Simulation summary

Q: What does GFN1-xTB (tight binding) give for GeSi14C (P3m1)?
A: The density of states within about 0.4 eV of the Fermi energy is 0.098 states/eV per atom.

Task: estimate the GGA-PBE result for AuCuSnBi (P3m1).
Answer: density of states within about 0.4 eV of the Fermi energy 0.401 states/eV per atom

Q: What does r²SCAN give for Sc2MnS3 (Immm, orthorhombic) (remark: not the ground state; doubtful: it includes the strain energy of another functional's geometry)?
A: The heat of formation is -1.7 eV per atom.

Task: estimate the PET-MAD-S 1.6+D3(BJ) (machine-learned potential) result for ordered InTe0.5Se0.25S0.25 (Cm, monoclinic) (remark: without LO-TO splitting).
Answer: maximum zone-center phonon frequency (no LO-TO splitting) 259 1/cm